According to HSE06, Pb4MgSe5 (I4/m) has a calculated least direct gap of 1.45 eV.

At the Boltzmann equation in PET-MAD, on a structure that the potential relaxed and DFT didn't level, delafossite YCuO2 (R-3m) (temperature: 300) shows a share of the lattice thermal conductivity that is tunnelling between modes at 300 K by the Boltzmann equation in a learned potential of 0.51 %, a share of the heat-carrying phonons' scattering that is by four-phonon collisions at 300 K by the Boltzmann equation in a learned potential of 16.2 %, a free path beyond which half of the heat is carried at 300 K by the Boltzmann equation in a learned potential of 159.0 nm, a lattice thermal conductivity along a at 300 K by the Boltzmann equation in a learned potential of 19.44 W/(m K), a lattice thermal conductivity along b at 300 K by the Boltzmann equation in a learned potential of 19.44 W/(m K) and a lattice thermal conductivity along c at 300 K by the Boltzmann equation in a learned potential of 25.87 W/(m K).

According to Boltzmann equation in PET-OMat, on a structure that the potential relaxed and DFT didn't, KBa$_3$Ce$_3$PaAs$_8$ (R-3m, rhombohedral) (temperature: 300) has a share of the lattice thermal conductivity that is tunnelling between modes at 300 K by the Boltzmann equation in a learned potential of 4.71 %, a share of the heat-carrying phonons' scattering that is by four-phonon collisions at 300 K by the Boltzmann equation in a learned potential of 7.0 %, a free path beyond which half of the heat is carried at 300 K by the Boltzmann equation in a learned potential of 33.6 nm, a lattice thermal conductivity along a at 300 K by the Boltzmann equation in a learned potential of 3.15 W/(m K), a lattice thermal conductivity along b at 300 K by the Boltzmann equation in a learned potential of 3.15 W/(m K) and a lattice thermal conductivity along c at 300 K by the Boltzmann equation in a learned potential of 4.13 W/(m K).

According to r²SCAN, MgNi$_3$B$_2$ (P6$_2$22, hexagonal) has a volume of 9.8 Å³/atom.

According to r²SCAN, Pd$_3$PtAl$_4$ (I4/mmm, tetragonal) has an energy of formation of -0.93 eV/atom.

According to r2SCAN+rVV10, Be$_2$SiS$_4$ (P-42m, tetragonal) has a volume of 17.4 Å³/atom.

According to r2SCAN+rVV10, MgS (P6$_3$/mmc, hexagonal) has a calculated band gap of 3.60 eV.

At the r2SCAN+rVV10 level, NbSi$_2$AsP$_3$ (R3m, rhombohedral) shows a shear modulus of 36 GPa and a Young's modulus of 87 GPa.

At the HSE06 level, B2P2O7F2 (R-3) shows a calculated band gap of 9.23 eV.

According to HSE06, RaIn4Se7 (Pc) has a calculated band gap of 1.92 eV.

According to derived from the Boltzmann equation for a metal (on r2SCAN's electron-phonon coupling, with PBEsol's spin-orbit correction), OsIr$_3$Al$_4$ (Im-3m, cubic) (spin-orbit: if heavy) has a thermal conductivity of the electrons at 300 K of 313 W/(m K).

According to r2SCAN+rVV10, In$_4$P$_2$Te$_2$Se (Imm2, orthorhombic) has an energy of formation of -0.42 eV/atom.